Calculated properties

* corundum-type Ga2O3: r²SCAN volumetric mass density 6.407 g cm⁻³, ⟨d_NN⟩ 1.932 angstrom, unit-cell edge length a 4.998 angstrom, cell length c 13.47 angstrom, smallest separation between any gallium atom and another atom 1.932 angstrom [lab value: density = 6.4762 g/cm³ (α (corundum), 297 K, X-ray density), a = 4.979, c = 13.429 Å (α (corundum type), 297 K, X-ray diffraction)]
* HfSn2Se6 (C2/m): r2SCAN+D3(BJ) volumetric mass density 6.262 g cm⁻³, ⟨d_NN⟩ 2.689 angstrom, unit-cell edge length a 14.06 angstrom, cell length b 3.794 angstrom, cell length c 9.192 angstrom, β (conventional cell) 105.8 °
* PoAlGaSe4 (I-4, No. 82): r²SCAN volumetric mass density 5.329 g cm⁻³, ⟨d_NN⟩ 2.488 angstrom, unit-cell edge length a 7.785 angstrom, cell length c 6.391 angstrom, average distance from the Se site to its 2 nearest neighbors 2.424 angstrom
* Ba2AgN (R3m, No. 160): r²SCAN volumetric mass density 5.688 g cm⁻³, ⟨d_NN⟩ 2.947 angstrom, unit-cell edge length a 4.035 angstrom, cell length c 24.63 angstrom, average distance from the N site to its 6 nearest neighbors 2.767 angstrom
* Si3GeO8 (P1, No. 1): HSE06 volumetric mass density 2.508 g cm⁻³, unit-cell edge length a 5.046 angstrom, cell length b 5.112 angstrom, cell length c 8.403 angstrom, Si–neighbour distance averaged over the 4 closest atoms 1.612 angstrom
* CdCuZn2 (P4/mmm, No. 123): r²SCAN volumetric mass density 8.524 g cm⁻³, ⟨d_NN⟩ 2.616 angstrom, unit-cell edge length a 3.021 angstrom, cell length c 6.545 angstrom, average distance from the Cd site to its 14 nearest neighbors 2.969 angstrom
* CdBe4S4Se (R3m, No. 160): r²SCAN volumetric mass density 3.512 g cm⁻³, ⟨d_NN⟩ 2.163 angstrom, unit-cell edge length a 3.576 angstrom, cell length c 45.55 angstrom, average distance from the Be site to its 4 nearest neighbors 2.161 angstrom
* LaYGa2Si2 (P-3m1): PBEsol volumetric mass density 5.735 g cm⁻³, ⟨d_NN⟩ 2.619 angstrom, unit-cell edge length a 4.112 angstrom, cell length c 8.374 angstrom, average distance from the Si site to its 3 nearest neighbors 2.389 angstrom
* Zr2S3Se (P-3m1): r2SCAN+D3(BJ) volumetric mass density 4.212 g cm⁻³, ⟨d_NN⟩ 2.584 angstrom, unit-cell edge length a 7.394 angstrom, cell length c 5.955 angstrom, average distance from the Zr site to its 6 nearest neighbors 2.594 angstrom
* YRhPt (Imma, No. 74): r²SCAN volumetric mass density 11.84 g cm⁻³, ⟨d_NN⟩ 2.827 angstrom, unit-cell edge length a 5.341 angstrom, cell length b 5.360 angstrom, cell length c 7.581 angstrom, average distance from the Y site to its 16 nearest neighbors 3.174 angstrom
* tetragonal PbTiO3, -3.6% uniaxial strain along [100]: r²SCAN volumetric mass density 7.551 g cm⁻³, ⟨d_NN⟩ 1.982 angstrom, shortest Pb nearest-neighbour distance 2.474 angstrom, distance from lead to the furthest atom in its first coordination sphere 2.795 angstrom, average transverse strain 3.043 % [lab value: unstrained PbTiO3 (macedonite, tetragonal perovskite, P4mm): density = 7.82 g/cm³]
* MgHg2O3 (Immm, No. 71): PBEsol volumetric mass density 10.20 g cm⁻³, unit-cell edge length a 3.286 angstrom, average distance from the Hg site to its 6 nearest neighbors 2.438 angstrom
* K2HfTeO6 (Fm-3m, No. 225), -2.4% uniaxial strain along [001]: r²SCAN volumetric mass density 6.317 g cm⁻³, ⟨d_NN⟩ 2.101 angstrom, shortest O nearest-neighbour distance 1.889 angstrom, distance from oxygen to the furthest atom in its first coordination sphere 2.089 angstrom, average transverse strain 0.379 %
* RaCd2Bi2 (P-3m1): r²SCAN volumetric mass density 7.963 g cm⁻³, ⟨d_NN⟩ 3.132 angstrom, unit-cell edge length a 4.973 angstrom, cell length c 8.460 angstrom, average distance from the Bi site to its 4 nearest neighbors 3.012 angstrom
* LiHfPdIn (F-43m, No. 216): r²SCAN volumetric mass density 10.01 g cm⁻³, ⟨d_NN⟩ 2.799 angstrom, unit-cell edge length a 6.463 angstrom, average distance from the Hf site to its 8 nearest neighbors 2.799 angstrom
* IrAl5 (Pmmm, No. 47): r²SCAN volumetric mass density 6.087 g cm⁻³, ⟨d_NN⟩ 2.662 angstrom, unit-cell edge length a 2.862 angstrom, cell length b 3.789 angstrom, cell length c 8.229 angstrom, average distance from the Ir site to its 12 nearest neighbors 2.724 angstrom
* In3BP3As (Cm): r²SCAN volumetric mass density 4.866 g cm⁻³, ⟨d_NN⟩ 2.299 angstrom, unit-cell edge length a 13.13 angstrom, cell length b 3.956 angstrom, cell length c 6.953 angstrom, β (conventional cell) 98.73 °
* CO2 (R-3c, No. 167): r2SCAN+D3(BJ) volumetric mass density 1.750 g cm⁻³, ⟨d_NN⟩ 1.160 angstrom [lab value: CO2 (dry ice, Pa-3): density = 1560 kg/m³]
* MgZrZn2 (Fm-3m, No. 225): r²SCAN volumetric mass density 5.859 g cm⁻³, ⟨d_NN⟩ 2.830 angstrom, unit-cell edge length a 6.536 angstrom, average distance from the Mg site to its 8 nearest neighbors 2.830 angstrom
* In2Ga4PSb5 (P3m1, No. 156): r²SCAN volumetric mass density 5.417 g cm⁻³, ⟨d_NN⟩ 2.618 angstrom, unit-cell edge length a 4.343 angstrom, cell length c 21.55 angstrom, average distance from the Sb site to its 4 nearest neighbors 2.694 angstrom
* Ga4Sb3As (P3m1, No. 156): r²SCAN volumetric mass density 5.465 g cm⁻³, ⟨d_NN⟩ 2.578 angstrom, unit-cell edge length a 4.245 angstrom, cell length c 14.00 angstrom, average distance from the Sb site to its 4 nearest neighbors 2.632 angstrom
* ZrNi4Cu (F-43m): r²SCAN volumetric mass density 8.742 g cm⁻³, ⟨d_NN⟩ 2.479 angstrom, unit-cell edge length a 6.664 angstrom, average distance from the Cu site to its 16 nearest neighbors 2.792 angstrom
* CdZn4S5 (R3m): HSE06 volumetric mass density 4.225 g cm⁻³, ⟨d_NN⟩ 2.362 angstrom, unit-cell edge length a 3.892 angstrom, cell length c 48.02 angstrom, average distance from the S site to its 4 nearest neighbors 2.391 angstrom
* GaAl3InBAs6 (Cm): r²SCAN volumetric mass density 4.541 g cm⁻³, ⟨d_NN⟩ 2.346 angstrom, unit-cell edge length a 20.68 angstrom, cell length b 3.942 angstrom, cell length c 6.513 angstrom, β (conventional cell) 90.19 °
* Ta4Mo3 (P6/mmm, No. 191): r²SCAN volumetric mass density 13.77 g cm⁻³, ⟨d_NN⟩ 2.690 angstrom, unit-cell edge length a 5.140 angstrom, cell length c 5.332 angstrom, average distance from the Mo site to its 4 nearest neighbors 2.570 angstrom
* NbMo2 (Cmmm, No. 65): r²SCAN volumetric mass density 9.656 g cm⁻³, ⟨d_NN⟩ 2.746 angstrom, unit-cell edge length a 4.527 angstrom, cell length b 13.55 angstrom, cell length c 3.194 angstrom, average distance from the Nb site to its 8 nearest neighbors 2.776 angstrom
* Cu, +1% uniaxial strain along [110]: r²SCAN volumetric mass density 9.191 g cm⁻³, ⟨d_NN⟩ 2.527 angstrom, shortest Cu nearest-neighbour distance 2.527 angstrom, distance from copper to the furthest atom in its first coordination sphere 2.555 angstrom, average transverse strain -0.339 % [lab value: unstrained Cu (cubic, Fm-3m): density = 8.92 g/cm³ (293 K)]
* VSnS3Se (P3m1, No. 156): rVV10 volumetric mass density 4.385 g cm⁻³, ⟨d_NN⟩ 2.528 angstrom, unit-cell edge length a 3.584 angstrom, cell length c 11.74 angstrom, average distance from the Sn site to its 6 nearest neighbors 2.581 angstrom
* AgZn2AlO4 (I-42m, No. 121): r²SCAN volumetric mass density 5.629 g cm⁻³, ⟨d_NN⟩ 1.892 angstrom, unit-cell edge length a 4.821 angstrom, cell length c 8.368 angstrom, average distance from the Al site to its 4 nearest neighbors 1.766 angstrom
* La2Ag2Al (Immm, No. 71): PBEsol volumetric mass density 7.039 g cm⁻³, ⟨d_NN⟩ 2.902 angstrom, unit-cell edge length a 4.525 angstrom, cell length b 5.920 angstrom, cell length c 9.167 angstrom, average distance from the La site to its 15 nearest neighbors 3.491 angstrom
* BaNiBr6 (R-3m, No. 166): r²SCAN volumetric mass density 4.772 g cm⁻³, ⟨d_NN⟩ 2.524 angstrom, unit-cell edge length a 10.02 angstrom, cell length c 8.114 angstrom, mean radius of the first coordination shell around the bromine site 2.411 angstrom
* Ag2GaAl2 (P-3m1, No. 164): r²SCAN volumetric mass density 6.268 g cm⁻³, ⟨d_NN⟩ 2.590 angstrom, unit-cell edge length a 4.376 angstrom, cell length c 5.422 angstrom, average distance from the Ag site to its 11 nearest neighbors 2.826 angstrom